First-principles data

SrMgSi2S6 [I4/mcm]
functional: HSE06 hybrid DFT
theoretical lowest direct bandgap: 4.00 eV

LaGa3Te6 [C2/c]
functional: r2SCAN+rVV10
G-modulus: 19 GPa
E-modulus: 47 GPa

potassium bisulfide [P21/m]
functional: HSEsol
heat of formation: -0.9 eV per atom
measured: KSH (R-3m): formation enthalpy -63.31 kcal/mol

LaTa3O9 [Pnma]
functional: r2SCAN meta-GGA
heat of formation: -3.3 eV per atom